DFT results

BaAuZn (space group #63) by PET-OMAD-S (machine-learned potential) -> mean atomic volume 27.0 Å³ per atom
SrN6 (space group P21/m), +1.5% uniaxial strain along [100] by DFT (r2SCAN) -> maximum first-shell bond length around strontium 2.983 Å, mean lateral strain ε<sub>lat</sub> -0.398 %
Bi<sub>2</sub>InS<sub>4</sub>I (space group #12) by RS-DDH -> calculated minimum direct band gap 2.190 eV
Fe5PtZnNi3 (space group P4mm) by DFT (PBEsol) -> theoretical density 10.24 g/cm^3, nearest-neighbor distance averaged over all atoms 2.501 Å, a-axis lattice constant 2.554 Å, cell length c 17.80 Å, average of the 12 shortest interatomic distances from the Zn site 2.576 Å